Calculated properties

Compound & System & Method & Remark & Reaction energy for oxygen transfer from the film into the electrode [eV] \\
\hline
a shorted capacitor of polar (Pca21) ZrO2 (001) between RhAl(110) electrodes & 8 cation planes thick, CsCl-type RhAl strained to fit the film, abrupt single-domain model, polarization counted from cubic fluorite, polarized from bottom to top, with one O moved from the film's outermost layer into the electrode at the bottom interface, one per 80 Å², neutral cell & RPBE on r2SCAN+rVV10 geometries & the same calculation in r2SCAN+rVV10 missed its lab check; the moved atom left the layer that it was put in & 1.85 \\